DFT results

We ran r²SCAN+rVV10 on an isolated Br atom on unsupported graphene with a DV defect (remark: r2SCAN+rVV10 missed the one such barrier measured; bonds of the sheet break open) and found that its saddle-point energy for passage through the sheet relative to the isolated atom is 0.81 eV, its energy relative to ½ Br₂ at the transition state for passing through is 1.97 eV and its saddle-point energy for passage through the sheet, relative to the pristine-sheet adatom is 1.55 eV.
When lone Sr atom on a substrate-free pristine 1T-HfS₂ single layer is calculated with r²SCAN+rVV10 (remark: this method missed its lab check; may not be converged), the saddle-point energy for permeation relative to the free atom is 2.55 eV and the transition-state energy for passing through the sheet, relative to bulk Sr is 4.53 eV.
We ran r²SCAN+rVV10 on single Sr atom on freestanding 1H-phase MoS₂ monolayer with both S atoms removed from each of two neighbouring columns (remark: this method missed its lab check) and found that its saddle-point energy for permeation relative to the free atom is 0.10 eV, its transition-state energy for passing through the sheet, relative to bulk Sr is 2.08 eV and its ΔETS for passing through the sheet (ref. adatom on pristine sheet) is 1.86 eV.
When one Re atom on free-standing monolayer 1H-MoS2 with two neighbouring empty S columns is calculated with RPBE on r²SCAN+rVV10 geometries (remark: the same calculation in r2SCAN+rVV10 missed its lab check), the saddle-point energy for permeation relative to the free atom is -2.75 eV.
We ran rev-vdW-DF2 on r²SCAN+rVV10 geometries on one Zr atom on free-standing monolayer 1H-MoS2 with O in place of both S atoms of one column (remark: the same calculation in r2SCAN+rVV10 missed its lab check) and found that its saddle-point energy for permeation relative to the free atom is -1.81 eV and its ΔETS for passing through the sheet (ref. adatom on pristine sheet) is 1.59 eV.
When lone magnesium atom on a free-standing one-layer 1H-MoTe₂ membrane with one vacant Te column (two Te atoms missing) is calculated with rev-vdW-DF2 on r²SCAN+rVV10 geometries (remark: the same calculation in r2SCAN+rVV10 missed its lab check; may not be converged), the saddle-point energy for permeation relative to the free atom is -0.19 eV and the ΔETS for passing through the sheet (ref. adatom on pristine sheet) is 0.09 eV.
When one F atom on a suspended h-BN monolayer with a B-centred tetravacancy (the B and its three nearest neighbours removed) is calculated with r²SCAN+rVV10 (remark: not checked against measurements; roughly relaxed, and needn't be a minimum or a saddle), the E_rel at the neck of the widest channel, free-atom reference is -1.31 eV.
We ran r²SCAN+rVV10 on one Cs atom on free-standing pristine monolayer GaSe (remark: this method missed its lab check; may not be converged) and found that its saddle-point energy for permeation relative to the free atom is 3.38 eV and its transition-state energy for passing through the sheet, relative to bulk Cs is 4.16 eV.
When one S atom on free-standing monolayer h-BN with a Stone–Wales defect (the relaxed defect's two sides differ, and one is called the upper) is calculated with RPBE-D3(0) on r²SCAN+rVV10 geometries (remark: r2SCAN+rVV10 missed the one such barrier measured; bonds of the sheet break open; new bonds form within the sheet; leaves out a step that changes one of the sheet's bonds; the atom heals the defect; partly strain, at r2SCAN+rVV10's lattice constant), the saddle-point energy for passage through the sheet relative to the isolated atom is -1.37 eV and the saddle-point energy for passage through the sheet, relative to the pristine-sheet adatom is -0.65 eV.
We ran RPBE-D3(0) on r²SCAN+rVV10 geometries on 1H-WS₂ monolayer (free-standing) with two nearest-possible S vacancies on opposite faces, plus one Cl atom (remark: r2SCAN+rVV10 missed the one such barrier measured; bonds of the sheet break open; partly strain, at r2SCAN+rVV10's lattice constant) and found that its saddle-point energy for passage through the sheet relative to the isolated atom is 1.11 eV, its energy relative to ½ Cl₂ at the transition state for passing through is 2.41 eV and its saddle-point energy for passage through the sheet, relative to the pristine-sheet adatom is 1.95 eV.
When Ca/1T-HfSe₂ monolayer with one upper-face Se monovacancy (one Ca atom, no substrate) is calculated with r²SCAN+rVV10 (remark: this method missed its lab check; may not be converged), the saddle-point energy for permeation relative to the free atom is 0.03 eV, the transition-state energy for passing through the sheet, relative to bulk Ca is 2.27 eV and the ΔETS for passing through the sheet (ref. adatom on pristine sheet) is 3.49 eV.